Calculated properties

AlNbTiN [P$\bar{6}$m2, #187]
functional: DFT-HSE06
formation energy per atom: -1.06 eV/atom

BaMg2Ag4 [I4/mmm]
functional: PET-OMAD-S (machine-learned potential)
formation energy per atom: -0.20 eV/atom

ZrRb$_{2}$ClI$_{2}$Br$_{3}$ [Fmm2, #42]
functional: mBEEF
formation energy per atom: -1.83 eV/atom

ordered In$_{0.5}$Al$_{0.5}$Te [I4/mcm, #140]
functional: DFT-r2SCAN
formation energy per atom: -0.47 eV/atom

PbRhZrLi [F$\bar{4}$3m, #216]
functional: RPA@r2SCAN
formation energy per atom: -0.59 eV/atom

CdCa$_{2}$As$_{2}$ [Cmc2$_{1}$, #36]
functional: DFT-PBEsol
formation energy per atom: -0.95 eV/atom

Al$_{3}$Ni$_{2}$ [P6$_{3}$/mmc, #194]
functional: DFT-r2SCAN
formation energy per atom: -0.34 eV/atom
lab value: Al3Ni2 (P-3m1): formation enthalpy -67.5 kcal/mol (298 K)

HgAu$_{2}$GeTeSSe$_{2}$ [P1, #1]
functional: SG4
formation energy per atom: -0.06 eV/atom

Ga$_{4}$PAs$_{2}$Bi [Amm2, #38]
functional: DFT-HSE06
remark: doubtful: it includes the strain energy of another functional's geometry
formation energy per atom: -0.29 eV/atom

Cs$_{5}$HF$_{4}$ [C2/m, #12]
functional: DFT-HSE06
remark: doubtful: it includes the strain energy of another functional's geometry
formation energy per atom: -2.21 eV/atom

ordered Hg$_{0.25}$Cd$_{0.75}$Te [Pmm2, #25]
functional: PET-MAD-S 1.6 (machine-learned potential)
formation energy per atom: -0.49 eV/atom

TiGe3O8 [P2/m]
functional: DFT-r2SCAN
formation energy per atom: -2.19 eV/atom